Calculated properties

At the r²SCAN level, MoGe5N8 (space group Pmna) (far pair) shows a d_min(Mo–Mo) of 5.108 Å.